Computed values

We ran r2SCAN meta-GGA on the silver interstitial in cuprite (Cu2O) (remark: this charge state isn't settled) and found that its Ag–Cu nearest-neighbour bond length for charge 0 is 2.46 Å.